Calculated properties

The Ge_O defect (6-fold site) in SRO (space group I4/mcm) (1 in 24) was studied in PBEsol, where its density of states within about 0.4 eV of the Fermi energy equals 0.531 states/eV per atom, its spin polarisation near the Fermi level equals -14.30 %, its cell spin magnetic moment equals 12.53 Bohr magnetons and its max. atomic spin moment ms equals 1.087 Bohr magnetons.

Within PBEsol, GaAl5N5As (space group Cm) is found to have a density of states within about 0.4 eV of the Fermi energy of 0.050 states/eV per atom.